Calculated properties

DFT-r2SCAN run on Ag16Zn8MoSi7O32 (P1) finished: total magnetic moment per atom = 0.0 μ_B/atom
DFT-r2SCAN run on Co10GaB3 (Fm-3m), (100) surface finished: surface energy per unit area = 2.5 J/m^2
DFT-r2SCAN run on GdICl2 (P21/m) finished: ρ_calc = 4.89 g/cm^3, ΔE vs. competing phases = 14 meV atom⁻¹, cohesive energy per atom = 4.23 eV atom⁻¹
DFT-HSE06 run on CaSnTeO6 (P312) finished: calculated lowest direct bandgap = 4.84 eV
r2SCAN+U run on KNiSbO4 (Cm) finished: total magnetic moment per atom = 0.0 μ_B/atom
RPBE run on ZrIrAl (Amm2), (100) face finished: CO adsorption energy using the revised PBE functional of Hammer, Hansen and Nørskov = -1.561 eV
DFT-r2SCAN run on Mg2VO4 (I41/amd) finished: ΔHf = -2.8 eV atom⁻¹
DFT-r2SCAN run on Y2TlPb3 (Amm2) finished: bulk modulus = 54 GPa